Computed values

Formula; Space group; System; Functional; Result
trigonal Ag1 Sc1 Se2; P-3m1; -; r2SCANh, of the electrons alone, at long wavelengths; "birefringence 0.056; refractive index 3.008"
TlSc4N3; P63/mmc; (10-12) surface; r²SCAN; surface energy 1.62 J/m2
trigonal As2 Li3 Y1; P-3m1; -; r²SCAN; volume 17.5 Å³/atom
Mo3Te4; R-3; -; r2SCAN+rVV10; "density 7.40 g/cm³; energy above competing phases -29 meV/atom; cohesive energy 4.29 eV/atom; states at Fermi level 0.37 per eV per atom"